Computed values

According to r²SCAN, Ir2AgB2 in I4/mmm has a n(Ir 5d) per atom summed over filled states of 7.9, a band center ε_5d − EF of occupied Ir states of -3.52 eV, a n(Ag 4d) per atom summed over filled states of 9.8, a band center ε_4d − EF of occupied Ag states of -4.60 eV, a n(B 2p) per atom summed over filled states of 2.3 and a band center ε_2p − EF of occupied B states of -5.85 eV. According to r²SCAN, La₄Cu₃Al in Pmm2 has a n(Al 3p) per atom summed over filled states of 2.1 and a band center ε_3p − EF of occupied Al states of -1.60 eV. According to r²SCAN, TiNiRhAl in F-43m has a n(Ti 3d) per atom summed over filled states of 2.8, a DOS-weighted average of E − E_VBM over occupied Ti 3d states of -2.65 eV, a n(Ni 3d) per atom summed over filled states of 8.8, a DOS-weighted average of E − E_VBM over occupied Ni 3d states of -2.57 eV, a n(Rh 4d) per atom summed over filled states of 8.4 and a DOS-weighted average of E − E_VBM over occupied Rh 4d states of -3.49 eV. According to r²SCAN, TaCoP₂ in Pnma has a n(Ta 5d) per atom summed over filled states of 4.2, a band center ε_5d − EF of occupied Ta states of -3.36 eV, a n(Co 3d) per atom summed over filled states of 8.0, a band center ε_3d − EF of occupied Co states of -2.12 eV, a n(P 3p) per atom summed over filled states of 3.5 and a band center ε_3p − EF of occupied P states of -4.59 eV. At the r²SCAN level, ScAgAl₂ in Pnma shows a n(Sc 3d) per atom summed over filled states of 1.9, a band center ε_3d − EF of occupied Sc states of -1.96 eV, a n(Ag 4d) per atom summed over filled states of 9.7, a band center ε_4d − EF of occupied Ag states of -5.96 eV, a n(Al 3p) per atom summed over filled states of 2.5 and a band center ε_3p − EF of occupied Al states of -3.40 eV. At the r2SCAN+U level, Li₄Fe₃Nb₂V₃O₁₆ in P1 shows a n(Fe 3d) per atom summed over filled states of 5.7, a DOS-weighted average of E − E_VBM over occupied Fe 3d states of -6.90 eV, a n(Nb 4d) per atom summed over filled states of 2.5, a DOS-weighted average of E − E_VBM over occupied Nb 4d states of -5.61 eV, a n(V 3d) per atom summed over filled states of 3.1 and a DOS-weighted average of E − E_VBM over occupied V 3d states of -2.54 eV. According to r²SCAN, Li₂SrZn₂Ge₂ in R-3m has a n(Zn 3d) per atom summed over filled states of 10, a band center ε_3d − EF of occupied Zn states of -7.53 eV, a n(Ge 4s) per atom summed over filled states of 1.6, a band center ε_4s − EF of occupied Ge states of -8.51 eV, a n(Ge 4p) per atom summed over filled states of 4.3 and a band center ε_4p − EF of occupied Ge states of -2.20 eV. At the r2SCAN+rVV10 level, C₁₂H₈N₂O₉P₂VZn₂ in P-1 shows a n(V 3d) per atom summed over filled states of 3.1, a DOS-weighted average of E − E_VBM over occupied V 3d states of -3.57 eV, a n(C 2p) per atom summed over filled states of 2.6, a DOS-weighted average of E − E_VBM over occupied C 2p states of -5.89 eV, a n(P 3p) per atom summed over filled states of 1.0 and a DOS-weighted average of E − E_VBM over occupied P 3p states of -7.12 eV.